monoclinic HfO2(-111) with a hydroxylated surface of 2.3 μ1-OH and 2.3 bridging OH per nm², onto which 0.8 HF per nm² were added, recoil ejection of F from the surface, outward normal impulse on the fluorine atom, bound to 1 surface hafnium atom and recessed 0.16 Å from the highest atom, 1.31 nm² simulation cell at 0 K
functional: DFT-r2SCAN
fluorine–hafnium bond length to the surface before the kick: 1.95 Å
pre-kick Bader charge of the kicked F: -0.73 e
average Bader charge on the bonded Hf neighbours prior to recoil: 2.69 e